* Be3ZnSeTe3 [Pm]: BEEF-vdW m_e* 0.24 m_0
* YInSe3 [R3c]: DFT (r2SCAN) m_e* 0.30 m_0
* ordered Ba0.25Sr0.5Ca0.25Se [P2/m]: DFT (r2SCAN) (remark: doubtful) m_e* 0.41 m_0
* Zr2S3Se [Pm]: vdW-DF-cx m_e* 0.51 m_0
* Sc2SSe2 [Immm]: mTASK m_e* 0.53 m_0
* InB4NP4 [R3m]: DFT (LDA) m_e* 0.37 m_0
* FrCsAgInCl6 [F-43m]: r2SCAN+D3(BJ) m_e* 0.30 m_0
* W2Mo2Te5Se3 [Pm]: SOGGA m_e* 0.54 m_0
* TiSi3C4 [Amm2]: DFT (r2SCAN) (remark: doubtful) m_e* 0.56 m_0
* Pb3ZnS4 [Amm2]: DFT (r2SCAN) m_e* 0.20 m_0
* BeZn3S4 [P-43m]: DFT-PBEsol m_e* 0.23 m_0
* KSnAs [R3m]: DFT (r2SCAN) m_e* 0.10 m_0
* Ba2Ca2P2O [I4/mmm]: AM05 m_e* 0.18 m_0
* CaTlInBr3Cl [Cm]: DFT-PBEsol m_e* 0.56 m_0
* POBr [P4/nmm]: r2SCAN+D3(BJ) m_e* 0.20 m_0
* RbTaSe2 (rubidium tantalum selenide) [P-6m2]: DFT (r2SCAN) m_e* 0.59 m_0